| Formula | Case | Theory | Remark | ΔEB(O 1s) relative to the same site in the perfect lattice [eV] | O 1s core-level shift with respect to the site-averaged pristine bulk value [eV] |
|---|---|---|---|---|---|
| monoclinic hafnium oxide | complex formed by a Cu interstitial defect and Ca on the Hf site (Cu_i–Ca_Hf), charge -3, atom: O with 2 Hf at 2.05 to 2.06 Å, 1 Cu at 2.07 Å, 1 Ca at 2.28 Å and 1 O at 2.51 Å, 2.1 Å from the defect | HSE06 ΔSCF on r2SCAN geometries | such values missed their lab check | -1.40 | -1.66 |